Calculated properties

rev-vdW-DF2 run on adsorbed Cl atom on the Si-terminated (112) surface of tetragonal MoSi2 carrying 2.4 preadsorbed (CH3)3CN per nm², surface cell area 1.65 nm² finished: net Bader charge on the adsorbate = -0.74 e, work function change on adsorption = 0.19 eV, highest harmonic wavenumber of the adsorbate = 253 cm-1
rev-vdW-DF2 run on H2O2 on EtCp-precovered Ir(111) (1.9 EtCp/nm²), surface cell area 1.61 nm² finished: net Bader charge on the adsorbate = -0.08 e, work function change on adsorption = 0.12 eV, highest harmonic wavenumber of the adsorbate = 3294 cm-1